First-principles data

A (11-20)-oriented surface of Pt3SrBa3 [No. 148] (9.3 Å slab) was studied in r2SCAN meta-GGA, where its surface energy equals 0.58 J/m².

The (100) surface of Ag7Al [I4/mmm] (10.1 Å film) was studied in DFT-LDA (remark: doubtful: it includes the strain energy of another functional's geometry), where its surface energy equals 1.45 J/m².

Within GGA-PBEsol, Rb2Ag2HfTe4 [C222] is found to have a mean electron effective mass of 0.49 electron masses.

A (10-10)-oriented surface of Cu2Au7 [No. 189] (13.3 Å slab) was studied in HSE06 hybrid DFT, where its calculated band gap equals 0.00 eV.

The point defect Hf_Zr in PdPtZr6 [No. 200] (1 of 24 replaced) was studied in r2SCAN meta-GGA, where its density of states within about 0.4 eV of the Fermi level equals 1.053 states/eV per atom.

Within HSE06 hybrid DFT, the point defect Cl_S (site 1 of 2) in ordered CdS0.5Se0.5 [No. 2] (1 of 9 replaced) (remark: doubtful: it includes the strain energy of another functional's geometry) is found to have a substitution energy of -0.62 eV.

The point defect Au_Bi (6-fold site) in pilsenite (Bi4Te3) [No. 166] (1 of 16 replaced) was studied in r2SCAN meta-GGA, where its substitution energy equals 0.87 eV.

A (11-20)-oriented surface of Co3Ru [No. 187] (7.7 Å slab) was studied in HISS, where its density of states within about 0.2 eV of the Fermi level equals 0.261 states/eV per atom, its spin polarisation near the Fermi level equals -10.45 % and its largest spin moment on one atom equals 2.185 μB.